First-principles data

Calculations on MgMnBr6 in P312 with AM05 yield an E_form of -1.03 eV/atom.